DFT results

| Formula | Space group | Method | Remark | Result |
|---|---|---|---|---|
| CdAu₅Ag₂ | #71 | MS-PBEl | doubtful: it includes the strain energy of another functional's geometry | formation enthalpy -0.10 eV atom⁻¹ |
| Au₂B | #194 | PBEsol | - | resistivity ρ at 300 K 13.5 μΩ·cm |